Q: What does r2SCAN meta-GGA give for Co3Ge (#225) (transition: Curie)?
A: The magnetic energy difference E_disordered − E_ordered is 161 meV per spin, the fraction of the local moment magnitude retained in the spin-disordered state is 91 % and the P(spin-disordered) − P(spin-ordered) is 2.7 GPa.

Q: What does r2SCAN meta-GGA give for Li2Mn2GaTe5 (#1) (transition: Curie)?
A: The magnetic energy difference E_disordered − E_ordered is 55 meV per spin, the fraction of the local moment magnitude retained in the spin-disordered state is 99 % and the P(spin-disordered) − P(spin-ordered) is 0.0 GPa.

Q: What does r2SCAN meta-GGA give for MnPd4H (#123) (transition: Néel)?
A: The magnetic energy difference E_disordered − E_ordered is 24 meV per spin, the fraction of the local moment magnitude retained in the spin-disordered state is 101 % and the P(spin-disordered) − P(spin-ordered) is 0.3 GPa.

Task: estimate the r2SCAN meta-GGA result for LaCmAu2 (#38) (transition: Néel).
Answer: magnetic energy difference E_disordered − E_ordered 18 meV per spin, fraction of the local moment magnitude retained in the spin-disordered state 100 % and P(spin-disordered) − P(spin-ordered) 0.0 GPa